rhombohedral PdPt2Sb2 (R-3m), In substitutional on Sb, 1/14 substitution by HSE06 -> electronic DOS in a window of about ±0.4 eV centered on the Fermi energy 0.310 states/eV per atom
MnS2 (Pm) by OFR2 -> electronic DOS in a window of about ±0.4 eV centered on the Fermi energy 0.211 states/eV per atom, highest spin moment of any atom 2.707 Bohr magnetons [measured: MnS2 (Pa-3): ordered moment = 5 μB (for Mn, 4.2 K)]
tetragonal ordered CaIrGe0.5Si0.5 (P4mm), neutral missing Ir atom, 24-atom simulation cell by HSE12s -> electronic DOS in a window of about ±0.4 eV centered on the Fermi energy 0.410 states/eV per atom
VPd5 (Cmmm) by r²SCAN -> electronic DOS in a window of about ±0.4 eV centered on the Fermi energy 1.004 states/eV per atom, spin polarization near E_F 39.56 %, highest spin moment of any atom 1.588 Bohr magnetons
cubic Ba2HfO6Sc (Fm-3m), neutral missing Ba atom, 30-atom simulation cell by PBEsol -> electronic DOS in a window of about ±0.4 eV centered on the Fermi energy 0.880 states/eV per atom
cubic CuMgPdZr (F-43m), neutral Pd on the Mg site, 32-atom simulation cell by HSE03 -> electronic DOS in a window of about ±0.4 eV centered on the Fermi energy 0.620 states/eV per atom
half-Heusler RuSbZr by MGGAC -> electronic DOS in a window of about ±0.4 eV centered on the Fermi energy 1.088 states/eV per atom
cubic Ge6Rh7Sc4 (Im-3m), Nb substitutional on Sc, 1/8 substitution by PBEsol -> electronic DOS in a window of about ±0.4 eV centered on the Fermi energy 0.441 states/eV per atom
tetragonal BiPd6Y (P4/mmm) by AM05 -> electronic DOS in a window of about ±0.4 eV centered on the Fermi energy 0.432 states/eV per atom
BaPt2Ga2 (P4/nmm), neutral Ba vacancy, 30-atom cell by PBEsol -> electronic DOS in a window of about ±0.4 eV centered on the Fermi energy 0.522 states/eV per atom
AgCu2 (Cm), Zn substituting for Cu (site 3 of 6), 1 in 24 by vdW-DF2 -> electronic DOS in a window of about ±0.4 eV centered on the Fermi energy 0.288 states/eV per atom
L12 Pd3V, Pb substitutional on vanadium, 25% Pb doping by LDA (remark: not the ground state) -> electronic DOS in a window of about ±0.4 eV centered on the Fermi energy 0.925 states/eV per atom, spin polarization near E_F 54.83 %, M_tot per cell 3.173 Bohr magnetons, highest spin moment of any atom 1.017 Bohr magnetons
orthorhombic Ge4IrPt3Sr2 (C222) by rMS-RPBEl -> electronic DOS in a window of about ±0.4 eV centered on the Fermi energy 0.449 states/eV per atom
orthorhombic MgSr5Zn2 (Fmmm), Zr substitutional on Sr (9-fold site), 1/20 substitution by PBEsol -> electronic DOS in a window of about ±0.4 eV centered on the Fermi energy 1.101 states/eV per atom
BaIrGa6 (P4/mmm), neutral Ga vacancy (next to 5 Ga), 32-atom cell by HSE06 -> electronic DOS in a window of about ±0.4 eV centered on the Fermi energy 0.370 states/eV per atom
Rh3Cu (C2/m), neutral Cu vacancy, 32-atom cell by r²SCAN+D3(BJ)-ATM -> electronic DOS in a window of about ±0.4 eV centered on the Fermi energy 1.394 states/eV per atom
orthorhombic Mo5Ta7 (Cmmm), Hf substitutional on Ta (next to 8 Ta), 1/14 substitution by HISS -> electronic DOS in a window of about ±0.4 eV centered on the Fermi energy 0.682 states/eV per atom
cubic In3S4 (Fd-3m) by LDA -> electronic DOS in a window of about ±0.4 eV centered on the Fermi energy 0.312 states/eV per atom
AlB2-type B2Mo, Ta substitutional on Mo, 1/8 substitution by rSCAN -> electronic DOS in a window of about ±0.4 eV centered on the Fermi energy 0.462 states/eV per atom
tetragonal Ca5SbSn2 (I4/mcm), neutral O in an interstitial position, 32-atom simulation cell by HSE06 -> electronic DOS in a window of about ±0.4 eV centered on the Fermi energy 0.193 states/eV per atom
tetragonal Cu3NiTi12 (I4/mmm) by r²SCAN+rVV10 -> electronic DOS in a window of about ±0.4 eV centered on the Fermi energy 1.010 states/eV per atom, mixing enthalpy with respect to P4/mmm Ti3Cu and P4/mmm Ti3Ni 5.522 meV/atom
tetragonal AgAu12Zn3 (P4/mmm), neutral missing Au atom (site 3 of 5), 32-atom simulation cell by LDA -> electronic DOS in a window of about ±0.4 eV centered on the Fermi energy 0.286 states/eV per atom
tetragonal Ga5Pd (I4/mcm) by rSCAN (remark: doubtful) -> electronic DOS in a window of about ±0.4 eV centered on the Fermi energy 0.221 states/eV per atom
Ti3Nb2CN4 (C2/m), Hf substituting for Ti (next to 2 C and 4 N), 16.7% Hf by PBEsol (remark: doubtful: the cells may differ in a second way, such as a distortion that only some of them made, so their differences needn't come from the stated change) -> electronic DOS in a window of about ±0.4 eV centered on the Fermi energy 0.365 states/eV per atom